Computed values

r2SCAN+rVV10 predicts that rhombohedral Rb4Y3PuSe8 (R-3m) has a mean atomic volume of 31 Å^3/atom.

DFT-r2SCAN predicts that monoclinic Sr3AuZn3 (C2/m) has a mean atomic volume of 29 Å^3/atom.

DFT-r2SCAN gives MgRuZn6 (C2/m) a mean atomic volume of 14 Å^3/atom.

DFT-r2SCAN gives trigonal Y9In3O2 (P-3m1) a mean atomic volume of 24 Å^3/atom.